Calculated properties

- TiIrGe (P-62c), neutral Ti vacancy, 36-atom cell: PBEsol near-Fermi-level density of states (DOS, window half-width ≈ 0.4 eV) 0.518 states/eV per atom
- Mn2SnS6 (C2/m), sheet, 1 layer: HSE06 ionisation energy 6.51 eV
- iridium(III) sulfide (010) (Pbcn), d_slab = 12.0 Å: r²SCAN theoretical min. direct gap 0.414 eV
- IrRhNi2 (100) (I-4m2), d_slab = 5.4 Å: LDA (remark: doubtful: it includes the strain energy of another functional's geometry) surface energy per unit area 3.34 J m-2